DFT results

Ag₂MgGeSe₄ (I4̄) by r²SCAN+rVV10 => elastic stiffness constant C11 66.9 GPa, elastic stiffness constant C12 49.2 GPa, elastic stiffness constant C13 46.7 GPa, elastic stiffness constant C33 58.3 GPa, elastic stiffness constant C44 13.2 GPa, elastic stiffness constant C66 21.4 GPa
Tl₂HgZnCl₆ (C2/m) by r²SCAN+rVV10 => E_form -1.15 eV/atom